{"formula": "Ag2PdSn", "sg": "P-6m2", "case": "(11-20) surface, 6.0 Å film", "xc": "DFT-PBEsol", "remark": "doubtful", "density of states within about 0.2 eV of the Fermi level [states/eV per atom]": 0.512}
{"formula": "(100)-oriented YNiCuSi2 surface", "sg": "I-4m2", "case": "9.8 Å film", "xc": "DFT-PBEsol", "work function [eV]": 4.3}
{"formula": "Zr2Fe3Si", "sg": "P63/mmc", "case": "(10-10) surface, 8.5 Å film", "xc": "PBEsol+DMFT", "largest lasting moment of a d shell in the paramagnet [μB]": 2.134, "largest instantaneous moment of a d shell [μB]": 2.474}
{"formula": "Hf2S", "sg": "P63/mmc", "xc": "DFT-HSE06", "calculated band gap [eV]": 0.0}
{"formula": "(100)-oriented TaCo3 surface", "sg": "I4/mmm", "case": "7.2 Å film", "xc": "BEEF-vdW", "remark": "doubtful: it includes the strain energy of another functional's geometry", "surface energy [J/m²]": 2.8}
{"formula": "Cd5Se3Te2", "sg": "Cm", "case": "P substituting for Te (site 1 of 2), 1 in 6", "xc": "DFT (LDA)", "remark": "doubtful", "net spin moment of the cell [μB]": 0.001, "largest spin moment on one atom [μB]": 0.000}
{"formula": "Mo2AlSiGe2", "sg": "Amm2", "xc": "WC", "density of states within about 0.4 eV of the Fermi level [states/eV per atom]": 0.406}
{"formula": "Ti3TaIn2", "sg": "P4/mmm", "case": "Hf substitutional on Ta (Hf_Ta), 1 in 4", "xc": "DFT-r2SCAN", "density of states within about 0.4 eV of the Fermi level [states/eV per atom]": 0.883}